Computed values

Ca2PbTe3 in Immm
functional: r2SCAN
mean atomic volume: 33 A^3/atom